Calculations on M'-type YTaO4 (input structure: Pc, No. 7) with LDA yield an energy relative to the P2/c phase of 0.00 meV atom⁻¹.

With PET-OMAD-S (machine-learned potential), we obtain for ordered Sn0.5Ge0.5 (#186) an energy relative to the P2/c phase of -63.34 meV atom⁻¹.